Calculated properties

Compound; Symmetry; System; Functional; Result
NiPTe3; #12; -; rev-vdW-DF2; average Te-site bond length (first coordination sphere) 2.592 angstrom
2H delafossite CuAlO2; -; -; AM05; energy relative to the P3m1 phase -470.1 meV atom⁻¹
Sc5AlN6; #10; uniaxial strain ∥ [001]: -2%; DFT-PBEsol; "energy relative to the unstrained structure 5.615 meV atom⁻¹; uniaxial normal stress (compression negative) -8.207 GPa"
Li2ZnCdP2; #115; uniaxial strain ∥ [100]: -2%; DFT-PBE; "unit cell dimension c 5.979 angstrom; density ρ 4.062 g/cc; mean distance to the closest neighbouring atom 2.529 angstrom; minimum distance from Zn to its nearest neighbors 2.484 angstrom; largest Zn–ligand distance in the first coordination shell 2.519 angstrom; mean strain normal to the load axis 0.421 %"